triclinic C₁₂H₁₄O₁₀ (space group P1̄, no. 2) was studied in r²SCAN+rVV10, where its avg. Bader vol. (C) equals 7.9 Å^3, its avg. Bader vol. (H) equals 4.3 Å^3 and its avg. Bader vol. (O) equals 16.1 Å^3.

tetragonal YNi₉In₂ (space group P4/mbm, no. 127) was studied in r²SCAN, where its magnetization M equals 0.0 μB per atom.

Within r²SCAN shifted to the HSE06 gap, orthorhombic Zn(AsF₆)F (space group Imma, no. 74) is found to have a long-wavelength refractive index of 1.40, a high-frequency dielectric constant of 1.97, an optical constant n at 589 nm of 1.41, a birefringence Δn at long wavelengths of 0.008, an optical birefringence at 589 nm of 0.008 and a reciprocal dispersive power of 90.

rhombohedral Cs₂KNp₃S₈ (space group R3m, no. 160) was studied in r²SCAN+rVV10, where its magnetic polarization J equals 0.20 T.

Within r²SCAN, triclinic In₃Ga₄Sn₂ (space group P1̄, no. 2) is found to have an In-5s N(EF) per eV per In atom of 0.11, an In-5p N(EF) per eV per In atom of 0.29, a Ga-4s N(EF) per eV per Ga atom of 0.079, a Ga-4p N(EF) per eV per Ga atom of 0.24, a Sn-5s N(EF) per eV per Sn atom of 0.081 and a Sn-5p N(EF) per eV per Sn atom of 0.33.

Within r²SCAN, tetragonal Ba₂Zn₃Ga₅ (space group P4̄m2, no. 115) is found to have a Bader partial charge averaged over Ba sites of 1.20 e, a Bader partial charge averaged over Zn sites of -0.27 e and a Bader partial charge averaged over Ga sites of -0.32 e.

Within HSE06, orthorhombic CaCuO(AsO₄) (space group P2₁2₁2₁, no. 19) is found to have a calculated band gap Eg of 2.4 eV.

Within r²SCAN, tetragonal MgAg₂Au (space group P4/mmm, no. 123) is found to have an interband contribution to ε2 at 0.5 eV of 51, an interband contribution to ε2 at 0.75 eV of 29, an interband contribution to ε2 at 1 eV of 14, an interband contribution to ε2 at 1.25 eV of 7.3, an interband contribution to ε2 at 1.5 eV of 6.1 and an interband contribution to ε2 at 2 eV of 7.2.